1. antifluorite Rb2Se [Fm-3m]: mBEEF calculated bandgap energy 2.44 eV
2. LuAu2In [Fm-3m]: PBEsol calculated bandgap energy 0.00 eV